With DFT-r2SCAN, we obtain for TaN (Fm-3m, cubic) (under uniaxial tension along [100], all other stress components relaxed) (remark: in r2SCAN the structure is unstable, or nearly so, even before it's strained) a length of the most stretched Ta–N bond at 11.6% tensile strain of 2.453 Å, a length of the most stretched Ta–N bond at 12.5% tensile strain of 2.473 Å, a length of the most stretched Ta–N bond at 13.8% tensile strain of 2.500 Å and a length of the most stretched Ta–N bond at 15% tensile strain of 2.528 Å.